Calculated properties

KO4S [P-1, #2]
functional: GW (G0W0@r²SCAN)
theoretical width of the largest electronic gap close to EF: 8.404 eV
theoretical E_LUMO − E_HOMO: 8.404 eV